First-principles data

* ordered AgIn0.5Ga0.5Te2 (I-4): the Wannier-Mott model (on r2SCAN's masses and permittivity) (remark: by the Wannier-Mott model) theoretical Eb of the optical-gap exciton 0.01 eV
* Y3AlSe6 (Cmc2_1): the Wannier-Mott model (on r2SCAN's masses and permittivity) (remark: by the Wannier-Mott model) theoretical Eb of the optical-gap exciton 0.11 eV
* GeAsSe (Pnna): the Wannier-Mott model (on r2SCAN's masses and permittivity) (remark: by the Wannier-Mott model) theoretical Eb of the optical-gap exciton 0.05 eV
* Ag3Hg2In3Te8 (P-4): the Wannier-Mott model (on r2SCAN's masses and permittivity) (remark: by the Wannier-Mott model) theoretical Eb of the optical-gap exciton 0.00 eV
* CdBeO2 (I-42d): the Wannier-Mott model (on r2SCAN's masses and permittivity) (remark: by the Wannier-Mott model) theoretical Eb of the optical-gap exciton 0.18 eV
* Ag2HgGeSe3S (Cm): the Wannier-Mott model (on r2SCAN's masses and permittivity) (remark: by the Wannier-Mott model) theoretical Eb of the optical-gap exciton 0.01 eV
* CdSiAsP (I2_12_12_1): the Wannier-Mott model (on r2SCAN's masses and permittivity) (remark: by the Wannier-Mott model) theoretical Eb of the optical-gap exciton 0.02 eV